DFT results

With r²SCAN, we obtain for a Ga atom (neighbours O at 1.90, 1.94, 2.02 and 2.15 Å; H at 1.56 Å; nearest metal Ga at 2.95 Å; 1.56 Å from the defect) at an O vacancy holding one H (charge -1; as H on metal; the missing O was bonded to 2 Ga and 1 Zn; nearest metals Ga at 1.9 Å, Zn at 2.5 Å, Ga at 2.9 Å, Ga at 3.1 Å and In at 3.6 Å) in InGaZnO4 in the amorphous phase (remark: such values missed their lab check; a learned potential made the glass; metals trap two of the electrons, and in HSE06 such forms are almost never as stable as charge +1; includes a lasting rearrangement of the glass) a ⁷¹Ga NMR quadrupolar coupling parameter C_Q of -25.1 MHz and a η_Q of 0.71.